Computed values

DD-RSH-CAM run on zinc-blende InAs (F-43m), interstitial Cu finished: nearest-neighbour distance d_NN of Cu (neighbour: As), charge +1 = 2.50 angstrom